IrPtSn4 (P4/mmm, tetragonal) was studied in DFT (r2SCAN) (remark: doubtful), where its electronic DOS in a window of about ±0.4 eV centered on the Fermi energy equals 0.279 states/eV per atom.